1. MnPtNiAl in F-43m, external pressure of 4 GPa: DFT-PBEsol magnetic moment 1.0 μB per atom
2. YTaPb in P4/nmm: HISS electronic density of states near the Fermi level (within about 0.2 eV) 0.721 states/eV per atom